Relaxed structures from a DFT study of Ag on Ge's site in GeO2 (P42/mnm)

They can include metastable forms and reference structures, such as a clean host or a free molecule. Learned potentials proposed many of the starting structures, and made any amorphous part.

A periodic cell (AgGe47O96, charge -2, net moment 1 μB), relaxed in HSE06:
144
Lattice="0 8.8233 8.6103 8.8233 0 -8.6103 0 8.8233 -8.6103" pbc="T T T"
O 7.455 7.446 -14.34
Ge 8.804 8.843 -14.331
O 7.973 5.269 -12.917
Ge 6.622 6.621 -12.92
O 5.285 7.984 -12.922
O 7.962 9.685 -12.862
Ge 8.815 4.414 -11.482
O 7.47 7.466 -11.471
Ge 4.415 8.809 -11.485
Ge 8.82 8.826 -11.466
O 5.76 10.176 -11.472
O 7.47 11.887 -11.472
O 3.579 9.674 -10.06
O 5.269 12.378 -10.061
O 7.972 14.067 -10.06
O 7.962 5.268 -10.04
Ge 6.616 6.615 -10.045
O 5.274 7.964 -10.04
O 7.968 9.679 -10.034
Ge 6.609 11.038 -10.042
O 7.476 3.049 -8.605
Ge 4.412 4.412 -8.61
Ge 8.818 4.396 -8.609
O 5.763 5.763 -8.61
O 3.049 7.476 -8.616
O 7.471 7.471 -8.61
Ge 4.396 8.818 -8.612
O 5.764 10.174 -8.609
O 7.472 11.883 -8.609
O 5.26 3.563 -7.176
O 3.554 5.27 -7.178
O 7.964 5.274 -7.181
Ge 2.181 6.642 -7.165
Ge 6.615 6.616 -7.176
O 5.268 7.962 -7.18
O 3.583 9.681 -7.164
O 7.97 9.677 -7.183
Ge 6.613 11.033 -7.174
Ge 2.231 11.057 -7.176
O 5.275 12.372 -7.158
O 7.966 14.064 -7.164
Ge 6.59 15.415 -7.176
Ge 6.622 2.201 -7.136
O 0.898 7.925 -6.996
O 7.865 0.958 -6.901
O 5.675 1.414 -5.694
O 3.057 3.06 -5.736
O 7.41 3.148 -5.694
Ge 4.405 4.418 -5.738
Ge 8.809 4.415 -5.736
O 1.377 5.724 -5.719
O 5.763 5.766 -5.736
O 3.099 7.446 -5.719
O 7.466 7.47 -5.75
Ge 4.414 8.815 -5.739
O 1.377 10.192 -5.73
O 5.771 10.166 -5.741
O 3.072 11.891 -5.737
O 7.48 11.875 -5.741
Ge 4.417 13.229 -5.739
O 5.756 14.575 -5.737
Ge 6.61 2.213 -4.292
O 5.252 3.571 -4.293
O 3.552 5.271 -4.301
O 7.984 5.285 -4.298
Ge 2.198 6.626 -4.303
Ge 6.621 6.622 -4.301
O 0.847 7.976 -4.274
O 5.269 7.972 -4.304
O 3.555 9.674 -4.307
O 7.976 9.67 -4.336
Ge 2.202 11.025 -4.309
Ge 6.626 11.021 -4.307
O 0.84 12.362 -4.312
O 5.271 12.375 -4.309
O 3.571 14.075 -4.317
O 3.068 3.072 -2.874
Ge 4.406 4.417 -2.871
O 1.343 5.771 -2.869
O 5.752 5.755 -2.874
O 3.052 7.48 -2.869
O 7.446 7.455 -2.88
Ge 4.41 8.832 -2.872
O 1.357 10.176 -2.86
O 5.724 10.2 -2.891
O 3.061 11.881 -2.875
O 7.446 11.922 -2.891
Ge 0.014 13.231 -2.874
Ge 4.418 13.228 -2.872
O 1.414 14.498 -2.916
O 5.766 14.586 -2.874
O 3.148 16.233 -2.916
O 0.958 16.689 -1.709
O 7.925 9.722 -1.615
O 3.549 5.275 -1.452
Ge 2.201 15.445 -1.474
Ge 2.234 2.231 -1.435
O 0.857 3.583 -1.446
Ge 2.21 6.613 -1.436
Ge 6.592 6.59 -1.435
O 0.853 7.97 -1.427
O 5.24 7.966 -1.446
O 3.555 9.684 -1.43
Ge 2.208 11.03 -1.434
Ge 6.642 11.005 -1.446
O 0.859 12.373 -1.43
O 5.27 12.377 -1.432
O 3.563 14.083 -1.434
Ag 0 0 0
O 1.483 1.483 0
O 3.122 3.122 0
Ge 4.412 4.412 0
O 5.701 5.701 0
O 1.351 5.763 -0.002
O 7.34 7.34 0
O 3.06 7.472 -0.002
Ge 0 8.823 0
Ge 4.427 8.829 0.001
O 1.352 10.176 0
O 5.775 10.17 0.006
O 3.06 11.883 0
Ge 0.006 13.25 -0.001
O 1.347 14.598 -0.006
O 0.851 3.579 1.45
Ge 2.214 6.609 1.432
O 0.856 7.968 1.424
O 5.244 7.972 1.45
O 3.55 9.683 1.43
Ge 2.207 11.032 1.434
O 0.861 12.378 1.43
O 3.554 5.269 1.45
O 1.353 5.76 2.862
O 3.064 7.47 2.862
Ge 0.003 8.82 2.856
Ge 4.408 8.837 2.875
O 1.353 10.18 2.86
Ge 0.008 13.233 2.872
Ge 2.213 6.61 4.292
O 0.862 7.962 4.252
O 3.539 9.663 4.312
Ge 2.202 11.025 4.309
O 0.851 12.378 4.307
Ge 0.02 8.804 5.72
O 1.368 10.2 5.73

A periodic cell (AgGe47O96, charge -1, net moment 2 μB), relaxed in HSE06:
144
Lattice="0 8.8233 8.6103 8.8233 0 -8.6103 0 8.8233 -8.6103" pbc="T T T"
Ge 8.819 8.819 -17.203
O 7.472 7.472 -14.316
O 7.972 5.263 -12.906
Ge 6.617 6.617 -12.899
O 5.263 7.972 -12.906
O 7.968 9.677 -12.911
O 7.472 7.472 -11.472
Ge 4.41 8.825 -11.479
O 5.759 10.175 -11.476
O 7.473 11.869 -11.489
O 7.97 5.264 -10.045
Ge 6.617 6.617 -10.045
O 5.265 7.97 -10.045
O 3.556 9.679 -10.045
O 7.969 9.678 -10.045
Ge 6.615 11.039 -10.045
O 5.274 12.396 -10.045
O 8.062 13.996 -10.045
O 7.476 3.06 -8.614
O 5.763 5.763 -8.619
O 3.06 7.476 -8.614
O 7.472 7.472 -8.619
Ge 4.41 8.825 -8.612
O 5.759 10.175 -8.614
O 7.473 11.869 -8.601
Ge 4.415 13.239 -8.593
O 5.712 14.535 -8.438
O 7.523 16.346 -8.438
O 7.996 0.893 -7.153
Ge 6.624 2.207 -7.173
O 5.267 3.558 -7.18
O 3.558 5.267 -7.18
O 7.972 5.263 -7.185
Ge 2.208 6.624 -7.173
Ge 6.617 6.617 -7.192
O 0.893 7.996 -7.153
O 5.263 7.972 -7.185
O 3.557 9.678 -7.174
O 7.968 9.677 -7.18
Ge 2.206 11.029 -7.173
Ge 6.611 11.027 -7.173
O 5.239 12.342 -7.153
O 7.984 14.074 -7.163
Ge 6.617 15.441 -7.139
O 5.762 5.762 -5.775
O 7.472 7.472 -5.775
O 5.768 1.346 -5.742
O 3.057 3.057 -5.745
O 7.467 3.065 -5.739
Ge 4.409 4.409 -5.748
Ge 8.821 4.414 -5.741
O 1.346 5.768 -5.742
O 3.066 7.466 -5.739
Ge 0.002 8.826 -5.733
Ge 4.414 8.821 -5.741
O 1.355 10.178 -5.735
O 5.768 10.169 -5.739
O 3.057 11.88 -5.735
O 7.467 11.889 -5.742
Ge 4.409 13.232 -5.733
Ge 8.821 13.237 -5.739
O 5.762 14.586 -5.706
O 3.557 0.854 -4.306
Ge 6.611 2.204 -4.307
O 5.239 3.519 -4.328
O 0.854 3.557 -4.306
O 3.519 5.239 -4.328
O 7.984 5.251 -4.317
Ge 2.204 6.611 -4.307
Ge 6.617 6.617 -4.341
O 0.854 7.968 -4.301
O 5.251 7.984 -4.317
O 3.549 9.685 -4.311
O 7.996 9.716 -4.328
Ge 2.206 11.029 -4.306
Ge 6.624 11.031 -4.307
O 0.862 12.373 -4.311
O 5.267 12.381 -4.301
O 3.558 14.09 -4.301
O 5.712 5.712 -3.042
O 7.523 7.523 -3.042
O 3.059 3.059 -2.868
Ge 0.002 4.41 -2.868
Ge 4.415 4.415 -2.888
O 1.352 5.759 -2.866
O 3.046 7.473 -2.879
Ge 0.005 8.828 -2.868
Ge 4.39 8.844 -2.877
Ge 8.819 8.819 -2.888
O 1.349 10.172 -2.879
O 5.762 10.189 -2.879
O 3.063 11.886 -2.879
O 7.476 11.883 -2.866
Ge 0.021 13.214 -2.877
Ge 4.407 13.23 -2.868
O 1.366 14.585 -2.879
O 5.763 14.586 -2.861
O 3.06 16.299 -2.866
Ge 2.206 2.206 -1.435
O 0.855 3.556 -1.435
O 3.572 5.274 -1.435
Ge 2.216 6.615 -1.435
Ag 6.617 6.617 -1.435
O 0.855 7.969 -1.435
O 5.173 8.062 -1.435
O 3.52 9.715 -1.435
O 7.961 9.663 -1.435
Ge 2.206 11.029 -1.435
Ge 6.62 11.019 -1.435
O 0.892 12.343 -1.435
O 5.266 12.38 -1.435
O 3.557 14.089 -1.435
Ge 2.196 15.443 -1.435
O 0.839 16.784 -1.435
O 1.353 1.353 -0.002
O 3.059 3.059 -0.002
Ge 0.002 4.41 -0.002
O 1.352 5.759 -0.004
O 3.046 7.473 0.009
Ge 0.005 8.828 -0.002
Ge 4.39 8.844 0.007
O 1.349 10.172 0.009
O 5.762 10.189 0.009
O 3.063 11.886 0.009
Ge 0.021 13.214 0.007
Ge 4.407 13.23 -0.002
O 1.366 14.585 0.009
O 0.854 3.557 1.436
Ge 2.204 6.611 1.437
O 0.854 7.968 1.431
O 5.251 7.984 1.447
O 3.549 9.685 1.441
Ge 2.206 11.029 1.436
O 0.862 12.373 1.441
O 3.519 5.239 1.458
O 1.346 5.768 2.872
O 3.066 7.466 2.869
Ge 0.002 8.826 2.862
Ge 4.414 8.821 2.871
O 1.355 10.178 2.865
Ge 2.208 6.624 4.303
O 0.893 7.996 4.283
Ge 2.206 11.029 4.303
O 1.353 10.176 5.742

A periodic cell (AgGe47O96, net moment 1 μB), relaxed in HSE06:
144
Lattice="0 8.8233 8.6103 8.8233 0 -8.6103 0 8.8233 -8.6103" pbc="T T T"
O 7.472 7.472 -14.329
O 7.97 5.265 -12.908
Ge 6.617 6.617 -12.897
O 5.265 7.97 -12.908
O 7.967 9.674 -12.917
Ge 6.618 11.025 -12.916
O 7.472 7.472 -11.474
Ge 4.41 8.825 -11.478
O 5.759 10.178 -11.478
O 7.479 11.868 -11.488
O 7.971 5.264 -10.045
Ge 6.617 6.617 -10.045
O 5.264 7.971 -10.045
O 3.554 9.681 -10.045
O 7.971 9.676 -10.045
Ge 6.624 11.03 -10.045
O 5.274 12.395 -10.045
O 8.069 13.99 -10.045
O 7.476 3.057 -8.613
O 5.763 5.763 -8.617
O 3.057 7.476 -8.613
O 7.472 7.472 -8.617
Ge 0.016 8.839 -8.606
Ge 4.41 8.825 -8.613
O 5.759 10.178 -8.613
O 7.479 11.868 -8.603
Ge 4.395 13.219 -8.606
O 5.742 14.565 -8.517
O 7.493 16.316 -8.517
O 7.976 0.862 -7.171
Ge 6.617 2.21 -7.175
O 5.268 3.561 -7.174
O 3.561 5.268 -7.174
O 7.97 5.265 -7.183
Ge 2.21 6.617 -7.175
Ge 6.617 6.617 -7.194
O 0.862 7.976 -7.171
O 5.265 7.97 -7.183
O 3.557 9.678 -7.177
O 7.967 9.674 -7.174
Ge 2.206 11.029 -7.17
Ge 6.618 11.025 -7.175
O 5.259 12.373 -7.171
O 7.978 14.08 -7.169
Ge 6.617 15.441 -7.13
O 5.763 5.763 -5.761
O 7.472 7.472 -5.761
O 5.764 1.352 -5.739
O 3.059 3.059 -5.739
O 7.471 3.059 -5.741
Ge 4.409 4.409 -5.743
Ge 8.82 4.415 -5.745
O 1.352 5.764 -5.739
O 3.059 7.471 -5.741
Ge 0.002 8.826 -5.737
Ge 4.415 8.82 -5.745
O 1.352 10.175 -5.742
O 5.764 10.176 -5.741
O 3.059 11.883 -5.742
O 7.471 11.883 -5.739
Ge 4.409 13.232 -5.737
Ge 8.82 13.238 -5.735
O 5.763 14.586 -5.719
Ge 6.617 6.617 -4.351
O 3.556 0.855 -4.304
O 5.259 3.55 -4.31
O 0.855 3.557 -4.304
O 3.55 5.259 -4.31
O 7.978 5.257 -4.312
Ge 2.202 6.618 -4.306
O 0.85 7.967 -4.306
O 5.257 7.978 -4.312
O 3.55 9.685 -4.317
O 7.976 9.685 -4.31
Ge 2.206 11.029 -4.307
Ge 6.617 11.033 -4.306
O 0.862 12.373 -4.317
O 5.268 12.385 -4.306
O 3.561 14.091 -4.306
Ge 2.21 15.441 -4.306
O 5.742 5.742 -2.963
O 7.493 7.493 -2.963
O 3.057 3.057 -2.869
Ge 0.001 4.41 -2.868
Ge 4.395 4.395 -2.874
O 1.355 5.759 -2.867
O 3.045 7.479 -2.878
Ge 0.004 8.827 -2.871
Ge 4.382 8.853 -2.881
O 1.349 10.172 -2.881
O 5.756 10.19 -2.878
O 3.062 11.886 -2.881
O 7.476 11.88 -2.867
Ge 0.03 13.205 -2.881
Ge 4.407 13.231 -2.871
O 1.366 14.58 -2.878
O 5.763 14.586 -2.864
O 3.057 16.299 -2.867
Ge 2.206 2.206 -1.435
O 0.858 3.554 -1.435
O 3.572 5.274 -1.435
Ge 2.207 6.624 -1.435
Ag 6.617 6.617 -1.435
O 0.853 7.971 -1.435
O 5.166 8.069 -1.435
O 3.52 9.715 -1.435
O 7.961 9.663 -1.435
Ge 2.206 11.029 -1.435
Ge 6.611 11.028 -1.435
O 0.892 12.343 -1.435
O 5.264 12.382 -1.435
O 3.558 14.088 -1.435
Ge 2.205 15.434 -1.435
O 0.84 16.784 -1.435
O 1.355 1.355 -0.001
O 3.057 3.057 -0.001
Ge 0.001 4.41 -0.002
O 1.355 5.759 -0.003
O 3.045 7.479 0.008
Ge 0.004 8.827 0
Ge 4.382 8.853 0.011
O 1.349 10.172 0.011
O 5.756 10.19 0.008
O 3.062 11.886 0.011
Ge 0.03 13.205 0.011
Ge 4.407 13.231 0
O 1.366 14.58 0.008
O 0.855 3.557 1.434
O 3.55 5.259 1.44
Ge 2.202 6.618 1.436
O 0.85 7.967 1.436
O 5.257 7.978 1.442
O 3.55 9.685 1.447
Ge 2.206 11.029 1.437
O 0.862 12.373 1.447
O 1.352 5.764 2.869
O 3.059 7.471 2.871
Ge 0.002 8.826 2.867
Ge 4.415 8.82 2.875
O 1.352 10.175 2.872
O 0.862 7.976 4.301
Ge 2.206 11.029 4.3
Ge 0.016 8.839 5.736
O 1.355 10.178 5.742

A periodic cell (AgGe47O96, charge +1), relaxed in HSE06:
144
Lattice="0 8.8233 8.6103 8.8233 0 -8.6103 0 8.8233 -8.6103" pbc="T T T"
O 7.468 7.468 -14.335
O 7.969 5.265 -12.912
Ge 6.618 6.618 -12.9
O 5.265 7.969 -12.912
O 7.967 9.68 -12.888
O 7.47 7.47 -11.469
Ge 4.413 8.826 -11.481
O 5.761 10.179 -11.477
O 7.467 11.886 -11.477
Ge 8.821 13.233 -11.481
O 7.968 5.257 -10.043
Ge 6.616 6.616 -10.041
O 5.257 7.968 -10.043
O 3.553 9.681 -10.049
O 7.968 9.679 -10.037
Ge 6.617 11.03 -10.043
O 5.262 12.384 -10.042
O 7.966 14.094 -10.049
O 7.48 3.042 -8.61
Ge 4.412 4.412 -8.61
O 5.759 5.759 -8.61
O 3.042 7.48 -8.61
O 7.468 7.468 -8.61
Ge 4.411 8.83 -8.61
O 5.759 10.179 -8.61
O 7.467 11.887 -8.61
Ge 8.817 13.236 -8.61
Ge 6.585 2.238 -7.173
O 5.26 3.563 -7.176
O 3.563 5.26 -7.176
O 7.968 5.257 -7.178
Ge 2.238 6.585 -7.173
Ge 6.616 6.616 -7.18
O 5.257 7.968 -7.178
O 3.553 9.681 -7.171
O 7.968 9.679 -7.184
Ge 6.617 11.03 -7.178
O 5.262 12.384 -7.179
O 7.965 14.094 -7.171
O 7.956 0.867 -7.092
O 0.867 7.956 -7.092
Ge 2.223 11.046 -7.143
Ge 6.601 15.424 -7.143
O 7.47 7.47 -5.752
O 5.766 1.353 -5.739
O 3.062 3.062 -5.746
O 7.47 3.057 -5.739
Ge 4.412 4.412 -5.731
O 1.353 5.766 -5.739
O 5.761 5.761 -5.746
O 3.057 7.47 -5.739
Ge 0 8.823 -5.675
Ge 4.413 8.826 -5.74
O 1.355 10.178 -5.725
O 5.761 10.179 -5.744
O 3.065 11.889 -5.726
O 7.467 11.886 -5.744
Ge 4.412 13.235 -5.74
Ge 8.821 13.233 -5.74
O 5.758 14.581 -5.726
Ge 6.613 2.21 -4.299
O 5.266 3.558 -4.305
O 3.558 5.266 -4.305
O 7.969 5.265 -4.309
Ge 2.21 6.613 -4.299
Ge 6.618 6.618 -4.321
O 0.856 7.967 -4.278
O 5.265 7.969 -4.309
O 3.558 9.678 -4.302
O 7.967 9.68 -4.333
Ge 2.206 11.029 -4.29
Ge 6.613 11.033 -4.311
O 0.854 12.382 -4.302
O 5.266 12.381 -4.305
O 3.558 14.089 -4.305
Ge 2.21 15.437 -4.311
O 3.065 3.065 -2.885
Ge 0.002 4.413 -2.871
Ge 4.412 4.412 -2.871
O 1.356 5.761 -2.867
O 5.758 5.758 -2.885
O 3.062 7.467 -2.867
O 7.468 7.468 -2.886
Ge 4.41 8.821 -2.871
O 1.353 10.176 -2.859
O 5.766 10.177 -2.871
O 3.062 11.886 -2.864
O 7.47 11.881 -2.871
Ge 4.412 13.235 -2.88
O 1.353 14.589 -2.871
O 5.761 14.584 -2.864
O 3.057 16.293 -2.871
Ge 0 8.823 -2.844
Ge 2.223 2.223 -1.467
Ge 6.601 6.601 -1.467
O 7.956 9.69 -1.519
O 0.867 16.779 -1.519
O 0.858 3.553 -1.439
O 3.561 5.262 -1.432
Ge 2.207 6.617 -1.433
O 0.855 7.968 -1.426
O 5.271 7.966 -1.439
O 3.566 9.678 -1.432
Ge 2.207 11.03 -1.43
Ge 6.585 11.061 -1.437
O 0.855 12.39 -1.432
O 5.26 12.386 -1.434
O 3.563 14.084 -1.434
Ge 2.238 15.409 -1.437
Ag 0 0 0
O 1.378 1.378 0
O 3.048 3.048 0
Ge 0.006 4.411 0
Ge 4.412 4.412 0
O 1.356 5.759 0
O 5.776 5.776 0
O 7.445 7.445 0
O 3.064 7.467 0
Ge 0 8.823 0
Ge 4.412 8.817 0
O 1.355 10.178 0
O 5.781 10.167 0
O 3.064 11.887 0
O 1.344 14.605 0
O 0.858 3.553 1.439
O 3.561 5.262 1.431
Ge 2.207 6.617 1.433
O 0.856 7.968 1.426
O 5.271 7.966 1.439
O 3.566 9.678 1.432
Ge 2.207 11.03 1.43
O 0.855 12.39 1.432
Ge 0 8.823 2.844
Ge 0.002 4.413 2.871
O 1.356 5.761 2.867
O 3.063 7.467 2.867
Ge 4.41 8.821 2.871
O 1.353 10.176 2.859
O 0.856 7.967 4.278
O 3.558 9.678 4.302
Ge 2.206 11.029 4.29
O 0.854 12.382 4.302
Ge 0 8.823 5.675
O 1.355 10.178 5.725

A periodic cell (AgGe47O96, charge +1), relaxed in HSE06:
144
Lattice="0 8.8233 8.6103 8.8233 0 -8.6103 0 8.8233 -8.6103" pbc="T T T"
O 7.474 7.473 -14.324
O 7.971 5.264 -12.905
Ge 6.618 6.617 -12.89
O 5.265 7.97 -12.905
O 7.973 9.68 -12.913
Ge 6.62 11.027 -12.917
O 7.473 7.472 -11.472
Ge 4.411 8.824 -11.476
O 5.763 10.183 -11.479
O 7.475 11.888 -11.485
O 7.973 5.262 -10.046
Ge 6.618 6.617 -10.046
O 5.263 7.972 -10.046
O 3.554 9.681 -10.046
O 7.974 9.681 -10.046
Ge 6.624 11.029 -10.046
O 5.274 12.398 -10.046
O 7.993 14.066 -10.046
O 7.473 3.05 -8.614
O 5.762 5.761 -8.62
O 3.051 7.472 -8.614
O 7.473 7.472 -8.62
Ge 4.411 8.824 -8.616
Ge 0.033 8.855 -8.609
O 5.763 10.183 -8.614
O 7.475 11.888 -8.607
Ge 4.38 13.202 -8.609
O 5.75 14.573 -8.527
O 7.485 16.308 -8.527
O 7.971 0.851 -7.175
Ge 6.615 2.207 -7.175
O 5.263 3.554 -7.179
O 3.555 5.262 -7.179
O 7.971 5.264 -7.187
Ge 2.208 6.614 -7.175
Ge 6.618 6.617 -7.202
O 0.852 7.97 -7.175
O 5.265 7.97 -7.187
O 3.555 9.679 -7.182
O 7.973 9.68 -7.179
Ge 2.206 11.029 -7.166
Ge 6.62 11.027 -7.175
O 5.265 12.383 -7.175
O 7.973 14.085 -7.161
Ge 6.618 15.44 -7.111
O 5.762 5.761 -5.769
O 7.474 7.473 -5.769
Ge 4.412 8.822 -5.756
O 5.764 1.352 -5.738
O 3.06 3.059 -5.741
O 7.472 3.058 -5.744
Ge 4.408 4.407 -5.747
O 1.353 5.763 -5.738
O 3.059 7.471 -5.744
Ge 0.004 8.827 -5.735
O 1.353 10.175 -5.741
O 5.764 10.175 -5.744
O 3.06 11.882 -5.741
O 7.472 11.882 -5.738
Ge 4.408 13.23 -5.735
O 5.762 14.584 -5.713
Ge 6.618 6.617 -4.372
O 3.555 0.856 -4.3
O 0.857 3.554 -4.3
O 5.264 3.559 -4.307
O 3.56 5.264 -4.307
O 7.973 5.262 -4.322
Ge 2.205 6.619 -4.307
O 0.857 7.972 -4.303
O 5.263 7.972 -4.322
O 3.552 9.682 -4.321
O 7.971 9.674 -4.307
Ge 2.206 11.029 -4.306
Ge 6.616 11.03 -4.307
O 0.86 12.375 -4.321
O 5.263 12.377 -4.303
O 3.555 14.085 -4.303
Ge 2.208 15.438 -4.307
O 5.751 5.749 -2.955
O 7.485 7.484 -2.955
O 3.055 3.054 -2.87
Ge 0.002 4.41 -2.866
Ge 4.38 4.379 -2.873
O 1.361 5.762 -2.868
O 3.065 7.474 -2.875
Ge 0.002 8.824 -2.869
Ge 4.395 8.839 -2.903
O 1.355 10.178 -2.868
O 5.76 10.169 -2.875
O 3.057 11.88 -2.868
O 7.473 11.874 -2.868
Ge 0.017 13.217 -2.903
Ge 4.411 13.233 -2.869
O 1.347 14.582 -2.875
O 5.762 14.585 -2.862
O 3.051 16.295 -2.868
Ge 2.206 2.205 -1.436
O 0.859 3.553 -1.436
O 3.576 5.273 -1.436
Ge 2.207 6.623 -1.436
Ag 6.618 6.617 -1.436
O 0.859 7.973 -1.436
O 5.243 7.992 -1.436
O 3.571 9.664 -1.436
O 7.962 9.659 -1.436
Ge 2.206 11.029 -1.436
Ge 6.611 11.028 -1.436
O 0.842 12.393 -1.436
O 5.262 12.376 -1.436
O 3.554 14.084 -1.436
Ge 2.206 15.434 -1.436
O 0.837 16.784 -1.436
O 1.358 1.357 -0.001
O 3.055 3.054 -0.001
Ge 0.002 4.41 -0.006
O 1.361 5.762 -0.003
O 3.066 7.474 0.003
Ge 0.002 8.824 -0.003
Ge 4.395 8.839 0.032
O 1.355 10.178 -0.004
O 5.76 10.169 0.003
O 3.057 11.879 -0.004
Ge 0.017 13.218 0.031
Ge 4.411 13.233 -0.003
O 1.347 14.583 0.003
O 0.857 3.554 1.428
O 3.56 5.263 1.435
Ge 2.205 6.619 1.435
O 0.857 7.972 1.431
O 5.263 7.972 1.45
O 3.552 9.682 1.449
Ge 2.206 11.029 1.435
O 0.86 12.375 1.449
Ge 0 4.411 2.854
O 1.353 5.763 2.866
O 3.059 7.471 2.873
Ge 0.004 8.827 2.863
Ge 4.412 8.822 2.885
O 1.353 10.175 2.87
Ge 0 13.235 2.885
O 0.852 7.97 4.303
Ge 2.206 11.029 4.295
Ge 0.033 8.855 5.737
O 1.358 10.18 5.74

A periodic cell (AgGe47O96, net moment 1 μB), relaxed in HSE06:
144
Lattice="0 8.8233 8.6103 8.8233 0 -8.6103 0 8.8233 -8.6103" pbc="T T T"
O 7.472 7.471 -14.33
O 7.97 5.264 -12.909
Ge 6.618 6.617 -12.898
O 5.265 7.969 -12.909
O 7.967 9.673 -12.917
Ge 6.618 11.025 -12.917
O 7.473 7.472 -11.475
Ge 4.411 8.824 -11.479
O 5.76 10.178 -11.478
O 7.479 11.868 -11.489
O 7.972 5.263 -10.046
Ge 6.618 6.617 -10.046
O 5.264 7.971 -10.046
O 3.554 9.68 -10.046
O 7.971 9.676 -10.046
Ge 6.624 11.029 -10.046
O 5.275 12.395 -10.046
O 8.069 13.989 -10.046
O 7.476 3.056 -8.614
O 5.763 5.762 -8.617
O 3.057 7.475 -8.614
O 7.473 7.472 -8.618
Ge 0.016 8.839 -8.607
Ge 4.411 8.824 -8.614
O 5.76 10.178 -8.614
O 7.479 11.868 -8.604
Ge 4.396 13.218 -8.607
O 5.742 14.565 -8.518
O 7.493 16.316 -8.518
O 7.976 0.861 -7.172
Ge 6.618 2.209 -7.175
O 5.269 3.561 -7.175
O 3.562 5.268 -7.175
O 7.97 5.264 -7.183
Ge 2.21 6.617 -7.175
Ge 6.618 6.617 -7.195
O 0.862 7.975 -7.172
O 5.265 7.969 -7.183
O 3.557 9.678 -7.178
O 7.967 9.673 -7.175
Ge 2.206 11.028 -7.171
Ge 6.618 11.024 -7.175
O 5.259 12.372 -7.171
O 7.979 14.079 -7.169
Ge 6.618 15.44 -7.131
O 5.763 5.762 -5.762
O 7.473 7.472 -5.762
O 5.764 1.352 -5.74
O 3.06 3.059 -5.739
O 7.472 3.059 -5.742
Ge 4.41 4.409 -5.744
Ge 8.821 4.414 -5.746
O 1.353 5.763 -5.74
O 3.06 7.471 -5.742
Ge 0.003 8.825 -5.738
Ge 4.415 8.82 -5.746
O 1.353 10.175 -5.743
O 5.764 10.175 -5.742
O 3.06 11.882 -5.743
O 7.472 11.882 -5.74
Ge 4.409 13.232 -5.738
Ge 8.821 13.238 -5.736
O 5.763 14.586 -5.72
Ge 6.618 6.617 -4.352
O 3.557 0.855 -4.305
O 5.26 3.55 -4.311
O 0.856 3.556 -4.305
O 3.551 5.259 -4.311
O 7.979 5.256 -4.313
Ge 2.202 6.617 -4.307
O 0.851 7.966 -4.307
O 5.257 7.978 -4.313
O 3.55 9.684 -4.318
O 7.977 9.685 -4.311
Ge 2.206 11.028 -4.308
Ge 6.618 11.033 -4.307
O 0.862 12.373 -4.318
O 5.269 12.384 -4.307
O 3.562 14.091 -4.307
Ge 2.21 15.44 -4.307
O 5.743 5.742 -2.964
O 7.494 7.492 -2.964
O 3.057 3.056 -2.87
Ge 0.002 4.41 -2.869
Ge 4.396 4.395 -2.875
O 1.356 5.759 -2.868
O 3.046 7.478 -2.879
Ge 0.005 8.827 -2.871
Ge 4.382 8.852 -2.882
O 1.35 10.172 -2.882
O 5.757 10.189 -2.879
O 3.063 11.885 -2.882
O 7.476 11.879 -2.868
Ge 0.03 13.205 -2.882
Ge 4.408 13.23 -2.871
O 1.367 14.579 -2.879
O 5.763 14.585 -2.865
O 3.057 16.298 -2.868
Ge 2.206 2.205 -1.436
O 0.858 3.553 -1.436
O 3.572 5.274 -1.436
Ge 2.207 6.623 -1.436
Ag 6.618 6.617 -1.436
O 0.854 7.97 -1.436
O 5.167 8.068 -1.436
O 3.52 9.715 -1.436
O 7.961 9.662 -1.436
Ge 2.206 11.029 -1.436
Ge 6.612 11.028 -1.436
O 0.892 12.342 -1.436
O 5.265 12.381 -1.436
O 3.559 14.087 -1.436
Ge 2.205 15.434 -1.436
O 0.84 16.783 -1.436
O 1.355 1.354 -0.002
O 3.057 3.056 -0.002
Ge 0.002 4.41 -0.003
O 1.355 5.759 -0.004
O 3.046 7.478 0.007
Ge 0.005 8.827 0
Ge 4.382 8.852 0.01
O 1.35 10.172 0.01
O 5.757 10.189 0.007
O 3.063 11.885 0.01
Ge 0.03 13.205 0.01
Ge 4.408 13.23 0
O 1.367 14.579 0.007
O 0.856 3.556 1.433
O 3.55 5.258 1.439
Ge 2.202 6.617 1.435
O 0.851 7.966 1.435
O 5.257 7.978 1.441
O 3.55 9.684 1.446
Ge 2.206 11.029 1.436
O 0.862 12.373 1.446
O 1.353 5.763 2.868
O 3.06 7.471 2.871
Ge 0.003 8.825 2.866
Ge 4.415 8.82 2.874
O 1.353 10.175 2.871
O 0.862 7.976 4.3
Ge 2.206 11.029 4.299
Ge 0.017 8.839 5.735
O 1.355 10.177 5.741
